r²SCAN run on Ag3PO4 (space group P-3m1), +1% strain along [11-20], no Poisson relaxation (remark: without LO-TO splitting) finished: highest optical phonon frequency at Γ = 998 1/cm